DFT results

DFT (r2SCAN) gives Ba5C2F2 (P21/m) a ρ of 4.02 g/cm^3, a cohesion energy of 4.43 eV atom⁻¹ and a DOS at EF of 0.29 per eV per atom.